CuAu-I ordered InGaAs₂ (space group P4̄m2) by r²SCAN with spin-orbit coupling -> spin-orbit split-off energy ΔSO (r2SCAN) 0.336 eV, r2SCAN spin splitting at the valence band maximum 0.000 meV, coefficient of the k-linear term in the valence-band-edge spin splitting calculated with r2SCAN 0.06 eV Å, Rashba-like share of the spin pattern at the top of the valence band (r2SCAN meta-GGA) 0.00 %, CBM spin splitting (r2SCAN) 0.000 meV
defect chalcopyrite HgIn₂Te₄ by r²SCAN with spin-orbit coupling -> spin-orbit split-off energy ΔSO (r2SCAN) 0.802 eV, r2SCAN spin splitting at the valence band maximum 0.000 meV, coefficient of the k-linear term in the valence-band-edge spin splitting calculated with r2SCAN 0.17 eV Å, Rashba-like share of the spin pattern at the top of the valence band (r2SCAN meta-GGA) 0.00 %, CBM spin splitting (r2SCAN) 0.000 meV
tetragonal Cd₄TeSe₃ (space group I4̄2m) by r²SCAN with spin-orbit coupling -> spin-orbit split-off energy ΔSO (r2SCAN) 0.494 eV, r2SCAN spin splitting at the valence band maximum 0.000 meV, CBM spin splitting (r2SCAN) 0.000 meV, linear spin-splitting coefficient at the conduction band minimum (r2SCAN) 0.00 eV Å, Rashba contribution to the spin texture at the conduction band edge (r2SCAN) 0.00 %
InAl3As4 (space group P-43m) by r²SCAN with spin-orbit coupling -> spin-orbit split-off energy ΔSO (r2SCAN) 0.312 eV, r2SCAN spin splitting at the valence band maximum 0.000 meV, CBM spin splitting (r2SCAN) 0.000 meV, r2SCAN VBM valley splitting 0.000 meV
tetragonal Cd₃BeTe₄ (space group I4̄2m) by r²SCAN with spin-orbit coupling -> spin-orbit split-off energy ΔSO (r2SCAN) 0.855 eV, r2SCAN spin splitting at the valence band maximum 0.000 meV, coefficient of the k-linear term in the valence-band-edge spin splitting calculated with r2SCAN 0.03 eV Å, Rashba-like share of the spin pattern at the top of the valence band (r2SCAN meta-GGA) 0.00 %, CBM spin splitting (r2SCAN) 0.000 meV
tetragonal Ga₄Sb₃As (space group I4̄2m) by r²SCAN with spin-orbit coupling -> spin-orbit split-off energy ΔSO (r2SCAN) 0.613 eV, r2SCAN spin splitting at the valence band maximum 0.000 meV, coefficient of the k-linear term in the valence-band-edge spin splitting calculated with r2SCAN 0.01 eV Å, Rashba-like share of the spin pattern at the top of the valence band (r2SCAN meta-GGA) 0.00 %, CBM spin splitting (r2SCAN) 0.000 meV
Hg2CdS3 (space group Cc) by r²SCAN with spin-orbit coupling -> spin-orbit split-off energy ΔSO (r2SCAN) 0.062 eV, r2SCAN spin splitting at the valence band maximum 0.000 meV, coefficient of the k-linear term in the valence-band-edge spin splitting calculated with r2SCAN 0.08 eV Å, Rashba-like share of the spin pattern at the top of the valence band (r2SCAN meta-GGA) 96 %, single-axis spin fraction at the valence band edge in r²SCAN 52 %
tetragonal MgCd₂ZnSe₄ (space group I4̄) by r²SCAN with spin-orbit coupling -> spin-orbit split-off energy ΔSO (r2SCAN) 0.362 eV, r2SCAN spin splitting at the valence band maximum 0.000 meV, coefficient of the k-linear term in the valence-band-edge spin splitting calculated with r2SCAN 0.06 eV Å, Rashba-like share of the spin pattern at the top of the valence band (r2SCAN meta-GGA) 0.00 %, single-axis spin fraction at the valence band edge in r²SCAN 50 %